Relaxed structures from a DFT study of these cases:
- the reaction Sc(CH3COO)2* + F* + CH3COOH(g) → Sc(CH3COO)3* + HF(g) at a top Sc atom (originally bonded to 5 F) on ScF3(100) at its fivefold site
- the reaction Sc(CH3COO)3* → Sc vacancy + Sc(CH3COO)3(g) at a top Sc atom (originally bonded to 5 F) on ScF3(100) at its fivefold site
- the reaction Sc* + 3 F* → Sc vacancy + ScF3(g) at a top Sc atom (originally bonded to 5 F) on ScF3(100) at its fivefold site
- the reaction Sc* + 3 F* + 3 CH3COOH(g) → Sc vacancy + Sc(CH3COO)3(g) + 3 HF(g) at a top Sc atom (originally bonded to 5 F) on ScF3(100) at its fivefold site
- the etch reaction ScF3(s) + 3 CH3COOH(g) → Sc(CH3COO)3(g) + 3 HF(g) of bulk ScF3 (Pm-3m)
- a top Sc atom (originally bonded to 5 F) carrying 2 CH3COO (the surface has 2 F fewer) on ScF3(100) at its fivefold site
- a top Sc atom (originally bonded to 5 F) carrying 3 CH3COO (the surface has 3 F fewer) on ScF3(100) at its fivefold site

They can include metastable forms and reference structures, such as a clean host or a free molecule. Learned potentials proposed many of the starting structures, and made any amorphous part.

A slab (C6F87H9O6Sc30), relaxed in r2SCAN+rVV10 with the first 35 atoms held:
138
Lattice="12.7155 0 0 0 12.7155 0 0 0 32.5" pbc="T T F"
F 8.837 1.39 6.002
F 1.21 3.934 6.002
F 6.298 6.477 6
F 11.379 9.02 6.001
F 3.749 11.561 6.002
Sc 8.912 1.263 7.825
Sc 1.282 3.806 7.824
Sc 6.368 6.349 7.822
Sc 11.455 8.892 7.823
Sc 3.825 11.435 7.824
F 10.866 0.598 7.906
F 0.639 1.844 7.917
F 3.237 3.141 7.907
F 5.725 4.387 7.915
F 8.323 5.684 7.906
F 10.812 6.931 7.918
F 0.694 8.227 7.903
F 3.183 9.474 7.919
F 5.78 10.771 7.904
F 8.268 12.017 7.918
F 4.487 0.663 8.087
F 6.963 1.904 8.101
F 9.573 3.205 8.089
F 12.049 4.447 8.099
F 1.943 5.748 8.091
F 4.419 6.989 8.096
F 7.029 8.292 8.088
F 9.506 9.533 8.1
F 12.117 10.835 8.087
F 1.877 12.076 8.102
Sc 0.005 0.001 8.293
Sc 5.091 2.544 8.293
Sc 10.177 5.087 8.293
Sc 2.548 7.63 8.292
Sc 7.634 10.173 8.293
F 9.024 1.248 10.044
F 1.363 3.707 9.976
F 6.447 6.312 9.993
F 11.512 8.857 9.953
F 3.936 11.358 9.969
F 12.587 0.134 10.208
F 4.976 2.545 10.204
F 9.968 5.132 10.194
F 2.502 7.739 10.208
F 7.544 10.224 10.22
F 12.08 4.525 11.774
Sc 1.273 3.826 11.943
F 5.626 4.465 11.942
Sc 11.458 8.907 11.899
Sc 3.824 11.457 11.913
F 1.937 12.164 11.901
Sc 8.903 1.279 12.028
F 7.021 2.005 11.963
Sc 6.379 6.347 11.965
F 10.747 7.037 11.968
F 12.14 10.799 12.023
F 8.211 12.1 12.021
F 4.543 0.62 12.129
F 2.016 5.711 12.052
F 4.502 7.106 12.082
F 0.62 8.209 12.144
F 7.099 8.248 12.116
F 3.116 9.586 12.137
F 9.56 9.607 12.095
F 0.588 1.929 12.202
F 3.147 3.08 12.172
Sc 10.208 5.103 12.21
F 8.275 5.672 12.233
F 5.694 10.739 12.242
Sc 0.014 0.006 12.253
F 10.798 0.583 12.324
Sc 5.102 2.564 12.252
F 9.629 3.173 12.259
Sc 2.563 7.643 12.265
Sc 7.635 10.194 12.278
F 0.838 4.049 13.923
F 6.237 5.977 13.977
F 11.419 8.88 13.985
F 3.671 11.548 13.99
F 8.619 1.178 14.091
F 10.524 5.439 14.148
F 5.425 2.538 14.232
F 2.547 7.683 14.223
F 0.266 12.442 14.188
F 7.755 10.531 14.262
F 3.197 3.653 14.81
F 6.678 8.303 14.833
F 9.508 3.374 15.466
F 10.924 0.814 15.686
Sc 1.414 3.876 15.811
F 0.804 1.942 15.902
Sc 6.388 6.539 15.856
Sc 11.412 8.933 15.891
Sc 3.797 11.569 15.889
F 4.278 0.809 16.043
Sc 9.049 1.475 16.024
F 9.427 9.301 16.02
Sc 4.606 2.906 16.074
Sc 10.25 5.128 16.126
F 8.327 5.877 16.052
F 0.586 8.42 16.142
Sc 7.403 9.714 16.098
Sc 0.013 0.085 16.239
F 1.878 5.792 16.188
F 4.497 7.11 16.192
F 3.224 9.687 16.159
F 5.677 10.866 16.206
F 12.182 4.428 16.263
F 5.633 4.652 16.275
Sc 2.55 7.721 16.344
F 11.883 10.821 16.312
F 1.952 12.065 16.414
F 10.909 7.062 16.45
O 7.105 1.948 16.772
O 8.682 12.263 16.793
F 2.867 3.263 17.133
F 6.98 8.022 17.178
C 8.732 11.532 17.832
C 6.485 1.928 17.892
O 9.806 2.161 17.865
O 7.968 10.531 17.946
O 5.341 2.437 17.991
O 10.075 4.365 18.016
F 12.477 0.338 18.065
F 2.483 7.801 18.184
C 10.247 3.185 18.452
H 10.593 11.146 18.718
H 10.094 0.093 18.903
C 9.729 11.787 18.913
H 6.755 0.201 19.059
C 7.05 1.254 19.101
H 8.133 1.307 19.125
H 11.804 2.261 19.53
C 11.006 2.98 19.724
H 9.315 11.5 19.878
H 6.611 1.686 19.997
H 11.404 3.916 20.106
H 10.345 2.528 20.467

A slab (C6F87H9O6Sc30), relaxed in r2SCAN+rVV10 with the first 35 atoms held:
138
Lattice="12.7155 0 0 0 12.7155 0 0 0 32.5" pbc="T T F"
F 8.837 1.39 6.002
F 1.21 3.934 6.002
F 6.298 6.477 6
F 11.379 9.02 6.001
F 3.749 11.561 6.002
Sc 8.912 1.263 7.825
Sc 1.282 3.806 7.824
Sc 6.368 6.349 7.822
Sc 11.455 8.892 7.823
Sc 3.825 11.435 7.824
F 10.866 0.598 7.906
F 0.639 1.844 7.917
F 3.237 3.141 7.907
F 5.725 4.387 7.915
F 8.323 5.684 7.906
F 10.812 6.931 7.918
F 0.694 8.227 7.903
F 3.183 9.474 7.919
F 5.78 10.771 7.904
F 8.268 12.017 7.918
F 4.487 0.663 8.087
F 6.963 1.904 8.101
F 9.573 3.205 8.089
F 12.049 4.447 8.099
F 1.943 5.748 8.091
F 4.419 6.989 8.096
F 7.029 8.292 8.088
F 9.506 9.533 8.1
F 12.117 10.835 8.087
F 1.877 12.076 8.102
Sc 0.005 0.001 8.293
Sc 5.091 2.544 8.293
Sc 10.177 5.087 8.293
Sc 2.548 7.63 8.292
Sc 7.634 10.173 8.293
F 1.332 3.715 9.966
F 6.461 6.32 9.981
F 11.539 8.858 9.963
F 3.952 11.35 9.974
F 8.986 1.259 10.062
F 12.592 0.14 10.198
F 4.988 2.507 10.201
F 10.047 5.129 10.207
F 2.458 7.742 10.207
F 7.516 10.239 10.216
F 1.931 12.146 11.846
Sc 1.284 3.825 11.915
F 5.682 4.445 11.869
Sc 11.452 8.908 11.911
Sc 3.829 11.459 11.92
F 12.098 4.497 11.954
Sc 6.366 6.347 11.955
F 10.776 7.027 11.979
F 4.473 7.075 12.021
F 9.552 9.587 12.027
F 8.218 12.092 12.04
F 4.515 0.625 12.14
Sc 8.914 1.273 12.076
F 7.009 1.978 12.125
F 3.154 3.144 12.124
F 1.958 5.726 12.052
F 7.064 8.255 12.096
F 3.135 9.575 12.138
F 12.136 10.802 12.069
Sc 0.026 0.008 12.22
F 0.612 1.934 12.194
F 9.601 3.196 12.234
Sc 10.193 5.109 12.24
F 0.62 8.24 12.205
F 10.833 0.598 12.256
Sc 5.096 2.57 12.257
F 8.276 5.712 12.259
Sc 2.557 7.648 12.264
Sc 7.636 10.19 12.279
F 5.697 10.76 12.298
F 6.123 5.948 13.945
F 1.21 3.913 14
F 11.328 8.864 14.005
F 3.552 11.543 13.985
F 8.831 1.182 14.097
F 4.947 2.736 14.207
F 10.562 5.403 14.171
F 2.59 7.625 14.227
F 0.323 12.515 14.168
F 7.877 10.439 14.252
F 6.71 8.251 14.815
F 9.899 3.214 15.54
F 10.824 0.527 15.615
F 6.946 1.765 15.749
F 8.353 5.815 15.818
Sc 6.413 6.48 15.825
Sc 1.325 3.819 15.908
Sc 11.41 8.865 15.915
Sc 3.765 11.49 15.882
F 5.615 10.682 15.978
Sc 8.987 1.477 16.133
F 0.649 1.931 16.093
F 0.579 8.283 16.101
Sc 7.431 9.664 16.091
F 4.442 0.6 16.176
Sc 10.243 5.08 16.161
F 1.937 5.685 16.186
F 4.518 7.046 16.218
F 9.465 9.328 16.201
F 3.133 9.631 16.233
Sc 12.648 12.711 16.159
Sc 5.216 2.603 16.3
F 3.163 3.2 16.279
F 5.854 4.579 16.345
F 12.008 10.731 16.29
F 12.21 4.474 16.443
Sc 2.566 7.648 16.35
F 1.906 12.08 16.415
F 10.896 7.017 16.481
O 8.269 12.291 16.805
F 7.08 7.919 17.148
O 8.151 2.887 17.578
C 7.744 11.834 17.871
O 10.159 1.369 18.028
O 9.564 4.559 17.99
O 7.462 10.602 17.958
O 12.139 0.328 18.088
F 5.207 2.398 18.15
F 2.435 7.654 18.188
C 8.536 3.845 18.276
C 11.152 0.926 18.638
H 6.555 0.643 18.722
C 7.407 0.018 19.012
H 8.23 0.703 19.208
H 6.82 3.682 19.532
C 7.777 4.196 19.517
H 7.65 5.276 19.585
H 7.149 12.152 19.892
C 11.24 1.124 20.125
H 11.818 2.034 20.307
H 8.376 3.892 20.38
H 11.77 0.298 20.594
H 10.252 1.256 20.56

A slab (C6F87H9O6Sc30), relaxed in r2SCAN+rVV10 with the first 35 atoms held:
138
Lattice="12.7155 0 0 0 12.7155 0 0 0 32.5" pbc="T T F"
F 8.837 1.39 6.002
F 1.21 3.934 6.002
F 6.298 6.477 6
F 11.379 9.02 6.001
F 3.749 11.561 6.002
Sc 8.912 1.263 7.825
Sc 1.282 3.806 7.824
Sc 6.368 6.349 7.822
Sc 11.455 8.892 7.823
Sc 3.825 11.435 7.824
F 10.866 0.598 7.906
F 0.639 1.844 7.917
F 3.237 3.141 7.907
F 5.725 4.387 7.915
F 8.323 5.684 7.906
F 10.812 6.931 7.918
F 0.694 8.227 7.903
F 3.183 9.474 7.919
F 5.78 10.771 7.904
F 8.268 12.017 7.918
F 4.487 0.663 8.087
F 6.963 1.904 8.101
F 9.573 3.205 8.089
F 12.049 4.447 8.099
F 1.943 5.748 8.091
F 4.419 6.989 8.096
F 7.029 8.292 8.088
F 9.506 9.533 8.1
F 12.117 10.835 8.087
F 1.877 12.076 8.102
Sc 0.005 0.001 8.293
Sc 5.091 2.544 8.293
Sc 10.177 5.087 8.293
Sc 2.548 7.63 8.292
Sc 7.634 10.173 8.293
F 1.275 3.73 9.961
F 6.427 6.324 9.988
F 11.505 8.891 9.961
F 3.914 11.348 9.977
F 8.967 1.27 10.063
F 12.636 0.095 10.212
F 5.043 2.495 10.193
F 10.103 5.085 10.211
F 2.507 7.741 10.21
F 7.559 10.228 10.22
Sc 1.285 3.813 11.91
F 5.752 4.419 11.891
F 10.864 6.99 11.928
Sc 11.446 8.905 11.912
Sc 3.821 11.448 11.926
F 1.905 12.053 11.937
F 3.19 3.21 11.997
F 1.877 5.742 12.033
Sc 6.364 6.35 11.964
F 8.302 12.065 12.038
F 4.44 0.645 12.116
Sc 8.918 1.274 12.078
F 12.084 4.421 12.113
F 4.444 6.992 12.096
F 0.646 8.318 12.133
F 6.976 8.285 12.094
F 9.522 9.504 12.121
F 12.047 10.82 12.124
F 10.856 0.681 12.229
F 0.683 1.905 12.177
F 6.981 1.901 12.166
Sc 5.094 2.561 12.218
F 9.531 3.221 12.246
Sc 10.187 5.114 12.248
F 8.297 5.786 12.187
F 3.208 9.541 12.187
F 5.717 10.822 12.225
Sc 0.019 0.001 12.271
Sc 2.542 7.638 12.268
Sc 7.63 10.195 12.288
F 1.422 3.829 13.991
F 6.215 5.927 13.968
F 11.401 8.755 13.991
F 3.688 11.541 14.009
F 8.873 1.159 14.096
F 4.828 2.74 14.17
F 10.388 5.512 14.185
F 2.474 7.575 14.229
F 0.264 12.591 14.221
F 7.702 10.521 14.27
F 6.898 8.186 14.814
F 9.341 3.438 15.497
F 6.948 1.927 15.621
F 10.771 0.519 15.722
Sc 1.319 3.8 15.896
Sc 6.376 6.505 15.855
Sc 11.386 8.851 15.9
Sc 3.755 11.491 15.915
F 9.423 9.28 16.039
Sc 8.956 1.527 16.127
F 12.146 4.447 16.073
F 4.461 7.037 16.103
Sc 7.396 9.684 16.113
F 4.447 0.635 16.207
F 0.644 1.955 16.227
Sc 5.176 2.611 16.173
Sc 10.164 5.122 16.173
F 8.295 5.908 16.192
F 0.551 8.27 16.175
F 3.116 9.618 16.17
F 5.604 10.69 16.186
F 11.939 10.713 16.233
Sc 12.607 0.006 16.298
F 5.782 4.572 16.302
F 1.892 5.659 16.276
F 3.173 3.19 16.383
Sc 2.521 7.643 16.352
F 1.923 12.088 16.361
F 10.867 7.023 16.543
O 8.388 12.321 16.821
F 6.825 8.027 17.19
O 10.471 2.136 17.577
C 8.478 11.639 17.89
O 7.963 2.192 18.035
O 10.242 4.307 18.029
O 7.93 10.501 17.965
O 5.737 2.404 18.105
F 2.519 7.657 18.194
F 12.473 12.682 18.154
C 10.65 3.126 18.314
C 6.897 2.42 18.64
H 10.32 12.203 18.767
C 9.265 12.143 19.054
H 8.956 0.444 19.297
H 11.928 1.999 19.598
C 11.381 2.939 19.609
H 12.034 3.788 19.807
H 9.15 11.48 19.908
C 6.938 2.757 20.104
H 6.649 3.804 20.223
H 10.641 2.912 20.413
H 7.931 2.607 20.517
H 6.202 2.16 20.641

A slab (C6F87H9O6Sc30), relaxed in r2SCAN+rVV10 with the first 35 atoms held:
138
Lattice="12.7155 0 0 0 12.7155 0 0 0 32.5" pbc="T T F"
F 8.837 1.39 6.002
F 1.21 3.934 6.002
F 6.298 6.477 6
F 11.379 9.02 6.001
F 3.749 11.561 6.002
Sc 8.912 1.263 7.825
Sc 1.282 3.806 7.824
Sc 6.368 6.349 7.822
Sc 11.455 8.892 7.823
Sc 3.825 11.435 7.824
F 10.866 0.598 7.906
F 0.639 1.844 7.917
F 3.237 3.141 7.907
F 5.725 4.387 7.915
F 8.323 5.684 7.906
F 10.812 6.931 7.918
F 0.694 8.227 7.903
F 3.183 9.474 7.919
F 5.78 10.771 7.904
F 8.268 12.017 7.918
F 4.487 0.663 8.087
F 6.963 1.904 8.101
F 9.573 3.205 8.089
F 12.049 4.447 8.099
F 1.943 5.748 8.091
F 4.419 6.989 8.096
F 7.029 8.292 8.088
F 9.506 9.533 8.1
F 12.117 10.835 8.087
F 1.877 12.076 8.102
Sc 0.005 0.001 8.293
Sc 5.091 2.544 8.293
Sc 10.177 5.087 8.293
Sc 2.548 7.63 8.292
Sc 7.634 10.173 8.293
F 8.999 1.121 10.045
F 1.377 3.683 9.994
F 6.439 6.195 9.965
F 11.507 8.786 9.967
F 3.907 11.324 9.954
F 12.593 0.276 10.189
F 4.957 2.695 10.208
F 10.089 5.174 10.207
F 2.445 7.744 10.205
F 7.577 10.39 10.201
F 6.938 8.292 11.816
F 12.046 10.854 11.776
F 6.967 1.824 11.89
Sc 1.298 3.788 11.944
Sc 6.371 6.359 11.928
F 4.423 6.913 11.939
Sc 11.451 8.903 11.935
Sc 3.807 11.438 11.899
F 1.876 12.032 11.856
F 4.391 0.66 12.006
Sc 8.9 1.25 12.025
F 9.505 3.179 11.991
F 12.084 4.386 12.012
F 1.874 5.714 12.05
F 9.497 9.453 12.029
F 10.901 6.953 12.089
F 0.704 1.876 12.226
Sc 5.125 2.532 12.24
F 5.829 4.414 12.19
Sc 10.185 5.067 12.248
F 8.302 5.776 12.239
F 0.652 8.292 12.216
F 3.235 9.516 12.162
Sc 7.612 10.145 12.244
F 5.718 10.875 12.188
Sc 12.713 12.692 12.198
F 10.823 0.661 12.342
F 3.216 3.207 12.311
Sc 2.555 7.614 12.259
F 8.327 12.036 12.315
F 6.291 6.673 13.94
F 11.495 9.421 13.906
F 1.177 3.885 14.036
F 3.593 11.574 13.958
F 8.625 1.492 14.094
F 5.401 2.247 14.205
F 10.214 4.693 14.208
F 2.66 7.523 14.214
F 7.427 9.843 14.175
F 0.273 12.489 14.167
F 10.605 7.184 14.721
F 4.964 4.644 14.971
F 10.773 0.578 15.486
F 8.202 5.822 15.794
Sc 6.148 6.15 15.829
Sc 11.31 8.796 15.776
F 8.11 11.921 15.829
Sc 1.132 3.862 15.939
F 0.512 8.209 15.895
Sc 3.686 11.573 15.87
F 4.222 0.752 16.025
Sc 8.862 1.042 16.033
Sc 10.214 5.656 16.007
Sc 5.017 2.916 16.077
F 9.432 9.438 16.099
F 3.07 9.663 16.084
Sc 12.574 12.659 16.149
F 0.497 1.954 16.22
F 12.022 4.628 16.214
F 5.521 10.88 16.234
F 3.021 3.235 16.32
F 1.81 5.683 16.29
Sc 2.461 7.685 16.323
F 6.778 8.057 16.326
Sc 7.461 9.993 16.268
F 11.967 10.712 16.25
F 4.378 6.922 16.377
F 1.819 12.116 16.465
O 6.825 1.591 16.748
O 9.287 2.978 16.742
F 6.153 4.451 16.999
F 10.887 7.26 17.094
C 6.159 1.412 17.846
C 9.229 3.668 17.814
O 9.574 0.349 17.883
O 9.707 4.83 17.857
O 11.776 0.072 18.028
O 5.171 2.154 18.062
F 2.267 7.867 18.147
F 7.619 10.245 18.107
H 5.938 12.142 18.475
C 10.596 12.595 18.453
H 7.539 0.039 18.763
C 6.49 0.316 18.791
C 8.556 3.159 19.048
H 7.506 3.46 18.985
H 8.614 2.078 19.125
H 9.671 10.983 19.449
C 10.388 11.774 19.685
H 6.161 0.583 19.793
H 8.988 3.64 19.922
H 11.323 11.359 20.049
H 9.929 12.395 20.457
